{"compound": "H-terminated Si(110) (one H per top Si atom) with 1.6 HF per nm² adsorbed", "system": "1.25 nm² cell", "method": "r2SCAN+rVV10", "remark": "a rebuilt layer, which a real surface needn't reach; from a provisional projection", "pre-modification mean ICOHP of the Si-Si back bonds that survive, at surface Si that becomes bonded to 1 added H [eV]": -5.54, "avg. ICOHP (Si–Si back bonds, intact), after modification, surface Si bound to 1 added H [eV]": -5.58}